{"compound": "the reaction ScHBr2* + H* → ScBr2* + H2* on Al/Sc-terminated Al3Sc(111)", "method": "rev-vdW-DF2", "remark": "the saddle is only one stage's, and another may be higher; DFT didn't follow the whole path", "transition-state Sc–H bond length for the bond being broken [Å]": 2.05, "H–H distance at the transition state (forming bond) [Å]": 1.03, "imaginary frequency of the transition state (magnitude, rigid slab) [cm^-1]": 588, "net adsorbate charge at the transition state from Bader analysis [e]": -0.65, "E_ZPE(TS) − E_ZPE(IS) [eV]": -0.04}